wurtzite gallium nitride, manganese substitutional on gallium neighboring a scandium substitutional on gallium, charge +1, spin 3/2, about Cs symmetry, nucleus: N with 1 Mn at 1.96 Å and 3 Ga at 1.97 to 1.98 Å, 1.96 Å from the atom with the most spin by r2SCAN on HSE06 geometries -> CQ(¹⁴N) -1.37 MHz, ∫(ρ↑ − ρ↓) dV over the atom's Voronoi cell 0.096 electrons